gaseous Rh(Me-amd)(C2H4)⁺, doublet, cation of: (N,N'-dimethylacetamidinato)(ethylene)rhodium | ωB97X-D3(BJ) | minimum Rh–N distance between central atom and ligand 1.863 angstrom | maximum centre-to-ligand Rh–N distance 2.078 angstrom | rhodium–carbon distance (centre to ligand) 2.161 angstrom | smallest C2H4-Rh-N angle 105 degrees | largest C2H4-Rh-N angle 170 degrees | N–Rh–N valence angle 66 degrees